- Ta4TiBa3O15 (space group Pc): DFT (r2SCAN) Ba 5p orbital occupancy per atom 5.9, band center ε_5p − E_VBM of occupied Ba states -10.65 eV, Ti 3d orbital occupancy per atom 2.0, band center ε_3d − E_VBM of occupied Ti states -2.91 eV, Ta 5d orbital occupancy per atom 2.3, band center ε_5d − E_VBM of occupied Ta states -3.88 eV
- CoCeLi2H8 (space group P-3m1): DFT (r2SCAN) J_s 0.12 T
- BaMoON2 (space group C2221): DFT (r2SCAN) valence-band separation E_v1 − E_v2 0.00 eV
- AuPdNi2Sc4 (space group R-3m): DFT (r2SCAN) mean imaginary part of the interband dielectric function from 800 to 2500 nm 11
- PtNi2Si (space group Fmmm): DFT (r2SCAN) ω_p 1.76 eV, Fermi-surface rms average of v_F 2.22 ×10⁵ m/s, interconnect figure of merit ρλ 38.3 ×10⁻¹⁶ Ω m², ω_p,min 1.53 eV, max. plasma freq. 1.86 eV, product of bulk resistivity and mean free path (ρ_0λ) along the optimal axis 32.4 ×10⁻¹⁶ Ω m²
- La5Y3O12 (space group I212121): DFT (r2SCAN) O 2p orbital occupancy per atom 4.8, band center ε_2p − E_VBM of occupied O states -1.33 eV
- K2CuCr2O8·2H2O (space group P-1): r²SCAN+U magnetic moment 0.00 μ_B/atom
- RbAgHfTeSeS (space group P21/m): r²SCAN+rVV10 α_s (opaque sample) 73 %, luminous transmittance of a 10 nm thick film 60 %, bandwidth of hyperbolic dispersion 0.00 eV, mean imaginary part of the interband dielectric function from 800 to 2500 nm 0.43
- TiCrAgS4 (space group I212121): DFT (r2SCAN) 11 component of the elastic stiffness tensor in Voigt notation 124 GPa, 12 component of the elastic stiffness tensor in Voigt notation 58.6 GPa, 13 component of the elastic stiffness tensor in Voigt notation 69.5 GPa, 22 component of the elastic stiffness tensor in Voigt notation 127 GPa, 23 component of the elastic stiffness tensor in Voigt notation 74.4 GPa, 33 component of the elastic stiffness tensor in Voigt notation 108 GPa
- Bi3AsSe2 (space group C2/c): r²SCAN+rVV10 imaginary dielectric function ε_2 (interband only) at 3 eV 9.7, imaginary dielectric function ε_2 (interband only) at 5 eV 2.0
- Ni3AgO (space group Pm-3m): r²SCAN + spin-orbit coupling Ni orbital magnetic moment (spin quantization axis along [111]) 0.036 Bohr magnetons, Ni orbital magnetic moment (spin quantization axis along [1 −1 0]) 0.037 Bohr magnetons
- CeCo2P2 (space group I4/mmm): DFT (r2SCAN) L* (CIELAB colour) 79, color coordinate a* -2, b* 9, metric chroma C*_ab 9